Calculations on NaFeSe2 [Pna21] with r²SCAN yield a total magnetic moment per atom of 0.00 μB/atom.
Calculations on LiNiF4 [#113] with HSE06 yield a computed minimum direct energy gap of 3.69 eV and a crystal density of 3.74 g/cm^3.
Calculations on CuFe2O4 [#160] with r2SCAN+U yield a total magnetic moment per atom of 0.86 μB/atom. Experiment gives CuFe2O4 (spinel) a saturation moment per atom of 0.186 μB.
With PBEsol, we obtain for La4C2Cl5 [#71] a V/N of 24.0 Å³ per atom.
With r²SCAN, we obtain for GeIrO4 [I41md] a computed band gap Eg of 0.08 eV.
With r²SCAN, we obtain for MgMnCu2P2 [#31] a formation energy from the elements of -0.42 eV/atom.
Calculations on Na2CrF4 [#14] with r2SCAN+U yield a crystal density of 3.26 g/cm^3 and an energy above the lowest-energy combination of other phases of 68 meV/atom.
With HSE06+D3, we obtain for As2Se2S [Cc] a computed minimum direct energy gap of 1.45 eV and a crystal density of 4.65 g/cm^3.
Calculations on CsNi3S4 [P6/mmm] with HSE06 yield a computed band gap Eg of 0.00 eV.
With r²SCAN, we obtain for KInI4 [#141] a formation energy from the elements of -1.00 eV/atom.
With r2SCAN+rVV10, we obtain for GdPdBi [F-43m] a formation energy from the elements of -1.02 eV/atom.
Calculations on LiNiRuF6 [#149] with r2SCAN+rVV10 yield a site magnetic moment (max.) of 1.69 μB, a saturation magnetization of 0.37 T and an E(lowest non-FM order) − E(FM) of 1 meV per magnetic atom.